DFT results

V₅OsSi₂ [P4̄m2]
functional: DFT-r2SCAN
theoretical density: 8.16 g/cm3
energy relative to the most stable decomposition products: -61 meV per atom
cohesive energy per atom: 5.72 eV/atom
Fermi-level density of states: 0.46 per eV per atom

strontium squarate [P4/m]
functional: r²SCAN+rVV10
volume: 12.9 Å³ per atom

CuNH₂ [P2₁/m]
functional: r²SCAN+rVV10
calculated bandgap energy: 1.21 eV

TlNbV2O8 [Pc]
functional: DFT-r2SCAN
volume: 16.2 Å³ per atom